Simulation summary

When CaIn6Sn2 (Fmmm) is calculated with r2SCAN, for the best-conducting or the mean polarisation, the energy ħω_pl of the lowest plasma resonance (highest-conductivity or mean polarisation) is 11.96 eV. We ran r2SCAN+rVV10, for the best-conducting or the mean polarisation on K2SbTe3 (P4/nmm) and found that its energy ħω_pl of the lowest plasma resonance (highest-conductivity or mean polarisation) is 4.34 eV. We ran r2SCAN, for the best-conducting or the mean polarisation on Ni4P5S3 (R3) (wavelength: 633, thickness: 200) (remark: above a zero of ε1 at 0.81 eV that is too damped to count) and found that its energy ħω_pl of the lowest plasma resonance (highest-conductivity or mean polarisation) is 22.38 eV. When S5Ta2Ti2 (R3m) is calculated with r2SCAN+D4, for the best-conducting or the mean polarisation, the energy ħω_pl of the lowest plasma resonance (highest-conductivity or mean polarisation) is 22.24 eV. When Ba2Zn3I (R-3m) is calculated with r2SCAN+rVV10, for the best-conducting or the mean polarisation, the energy ħω_pl of the lowest plasma resonance (highest-conductivity or mean polarisation) is 10.21 eV. When CaMgPb2 (Fm-3m) is calculated with r2SCAN, for the best-conducting or the mean polarisation (remark: above a zero of ε1 at 3.05 eV that is too damped to count), the energy ħω_pl of the lowest plasma resonance (highest-conductivity or mean polarisation) is 12.63 eV. We ran PBE, for the best-conducting or the mean polarisation on Pt2Si2Sr (I4/mmm) (wavelength: 800, thickness: 10) and found that its energy ħω_pl of the lowest plasma resonance (highest-conductivity or mean polarisation) is 15.33 eV. We ran r2SCAN+rVV10, for the best-conducting or the mean polarisation on RbSc4Se5 (R3m) and found that its energy ħω_pl of the lowest plasma resonance (highest-conductivity or mean polarisation) is 1.82 eV.